Simulation summary

Calculations on ordered Ge0.5Si0.5O2 in Cmmm (-3% equibiaxial strain in (001), other strain components zero) with HSE06 yield a theoretical bandgap of 6.14 eV.
Calculations on As2 Bi1 Y3 in P-3m1 ((0001) in-plane biaxial strain of +1.6%) with OFR2 yield a theoretical bandgap of 0.00 eV.
Calculations on LiZnSbO4 in I-4 with AM05 yield a theoretical bandgap of 1.92 eV.
Experiment gives unstrained NiMn (L1_0, P4/mmm) a band gap of 0 eV (a metal, no gap). With LDA, we obtain for B2 NiMn in Pm-3m (uniaxially strained by -0.8% along [110]) a theoretical bandgap of 0.00 eV.
With PBEsol, we obtain for YCu3AgZn2 in Fmm2 a theoretical bandgap of 0.00 eV.
With r2SCAN+rVV10, we obtain for Cu1 Ta1 in Cmcm a theoretical bandgap of 0.00 eV.
Calculations on alpha-hexaboron monoxide (2 GPa) with PBEsol yield a theoretical bandgap of 1.84 eV.
With DD-r2SCANH, we obtain for ordered AlP0.8As0.2 in I-4m2 a theoretical bandgap of 2.48 eV.